DFT results

formula & space group & case & functional & result \\
\hline
AgRu$_{2}$V$_{3}$O$_{12}$ (silver ruthenium vanadium oxide) & P$\bar{1}$ & - & r2SCAN+U & D$_{calc}$ 4.55 g/cm³; decomposition energy (negative if stable) 83 meV atom⁻¹ \\
Cu$_{2}$MoSe$_{4}$ (copper molybdenum selenide) & I$\bar{4}$2m & - & rev-vdW-DF2 & D$_{calc}$ 5.48 g/cm³; decomposition energy (negative if stable) 57 meV atom⁻¹ \\
Sb4Se2S & R-3m & - & r2SCAN+D4 & D$_{calc}$ 5.72 g/cm³; decomposition energy (negative if stable) 32 meV atom⁻¹; density of states at the Fermi level 0.02 per eV per atom \\
MnV$_{2}$O$_{5}$ (manganese vanadium oxide) & Cmcm & - & r2SCAN+U & D$_{calc}$ 3.73 g/cm³; decomposition energy (negative if stable) 15 meV atom⁻¹ \\
NbPSe & Immm & - & DFT (PBEsol) & D$_{calc}$ 6.60 g/cm³; decomposition energy (negative if stable) 27 meV atom⁻¹; density of states at the Fermi level 0.44 per eV per atom \\
BaAl$_{4}$O$_{7}$ (barium aluminum oxide) & Pnma & - & r2SCAN meta-GGA & D$_{calc}$ 3.66 g/cm³; decomposition energy (negative if stable) 40 meV atom⁻¹; cohesive energy per atom 6.31 eV per atom \\
Zr$_{3}$SnO$_{8}$ (zirconium tin oxide) & I$\bar{4}$2m & - & r2SCAN+rVV10 & D$_{calc}$ 6.37 g/cm³; decomposition energy (negative if stable) 47 meV atom⁻¹; cohesive energy per atom 6.98 eV per atom \\
intermetallic Na$_{2}$InBi$_{5}$ & I4/mmm & - & r2SCAN+rVV10 & D$_{calc}$ 8.65 g/cm³; decomposition energy (negative if stable) 75 meV atom⁻¹; cohesive energy per atom 2.34 eV per atom; density of states at the Fermi level 0.46 per eV per atom \\
CeFe2Ga8 & Pbam & - & r2SCAN meta-GGA & D$_{calc}$ 7.46 g/cm³; decomposition energy (negative if stable) -1 meV atom⁻¹; cohesive energy per atom 3.57 eV per atom; density of states at the Fermi level 0.36 per eV per atom \\
Sn3WO6 & P-1 & no spin & r2SCAN meta-GGA & D$_{calc}$ 6.25 g/cm³; cohesive energy per atom 5.13 eV per atom \\
Zr$_{2}$Sn$_{3}$Si (zirconium tin silicide) & Pmma & - & r2SCAN meta-GGA & D$_{calc}$ 7.25 g/cm³; decomposition energy (negative if stable) 150 meV atom⁻¹; cohesive energy per atom 4.70 eV per atom; density of states at the Fermi level 0.26 per eV per atom \\
NiV$_{2}$O$_{6}$ (nickel vanadium oxide) & C2/m & - & r2SCAN+U & D$_{calc}$ 4.29 g/cm³; decomposition energy (negative if stable) 11 meV atom⁻¹ \\